DFT results

TiFeCoGe in F-43m was studied in r²SCAN, where its Ge 4s orbital occupancy per atom equals 1.4, its EF-referenced center of mass of the occupied Ge 4s partial DOS equals -10.30 eV, its Ge 4p orbital occupancy per atom equals 3.3 and its EF-referenced center of mass of the occupied Ge 4p partial DOS equals -4.59 eV.

Within r²SCAN, FeAl5 in Pmma is found to have an unscreened intraband plasma energy of 3.60 eV, a lowest principal unscreened plasma frequency of 2.64 eV, a lowest bulk plasmon energy of 17.32 eV, a fraction of incident sunlight absorbed by an opaque specimen of 36 %, a daylight transmittance of a 10 nm film of 10 % and a hyperbolic bandwidth of 0.00 eV.

Within r2SCAN+rVV10, Rb2CaThS4 in P2/m is found to have an E_above_hull of 6 meV atom⁻¹, a cohesive energy per atom of 4.90 eV/atom, a calculated density of 4.13 g cm⁻³ and a DFT+SOC formation energy of -2.081 eV/atom.

Within r²SCAN, Na4CdUO6 in C2/m is found to have a hole mass along an axis tilted 4° from [101] of 2.4 m_e, a b-axis hole mass mh,b of 4.0 m_e and a hole mass along an axis tilted 4° from [10−1] of 14 m_e.

SrInAl in Pnma was studied in r²SCAN, where its absorptive part ε2 of the interband dielectric function averaged from 800 to 2500 nm equals 26.

Within r²SCAN, Sr2PdAuAs2 in P-6m2 is found to have a 11 component of the elastic stiffness tensor in Voigt notation of 144 GPa, a 12 component of the elastic stiffness tensor in Voigt notation of 74.1 GPa, a 13 component of the elastic stiffness tensor in Voigt notation of 28.4 GPa, a 33 component of the elastic stiffness tensor in Voigt notation of 88.9 GPa and a 44 component of the elastic stiffness tensor in Voigt notation of 28.1 GPa.

Within r²SCAN, Cu3MnSe4 in P-43m is found to have a σ_abs/V for a small spherical nanoparticle in water at λ = 400–700 nm of 14 μm²/μm³ and a σ_abs/V for a small spherical nanoparticle in water at λ = 700–1350 nm of 12 μm²/μm³.

Within r2SCAN+rVV10, gamma-glycine (C2H5O2N) in P31 is found to have an effective mass of conduction electrons within the a–b plane of 2.2 m_e and an electron effective mass along c of 4.0 m_e.

IrPt3Sn4 in P2/m was studied in r²SCAN, where its 46 component of the elastic stiffness tensor in Voigt notation equals 1.8 GPa.

Sc8NiGa3 in P63mc was studied in r²SCAN, where its mean Bader atomic volume of scandium equals 13.4 Å^3, its mean Bader atomic volume of nickel equals 31.9 Å^3 and its mean Bader atomic volume of gallium equals 34.0 Å^3.

Within r²SCAN, BaNbO2(AsO4) in P21/c is found to have an energy separation ΔE to the next valence band of 0.00 eV.

Within r²SCAN, La8Ir4In in C2/m is found to have a compression modulus of 47 GPa.